Calculations on Mn_ad on free-standing ML 2H-WSe2 with dielectric-dependent range-separated hybrid r2SCAN yield a preferred charge state when the Fermi level lies at the middle of the band gap of 1 e, a most positive stable charge state of 1 e and a lowest thermodynamically stable charge state of 0.00 e.